Ac2Sn2O7 (Fd-3m)
functional: r2SCAN
hole mass in the heaviest direction: 2.18 mₑ
holes' distance to the next band at their edge: 0.00 eV
holes' least distance to the next band, among the states near their edge: 0.00 eV
distance from the holes' edge to the other spin's: 0.00 eV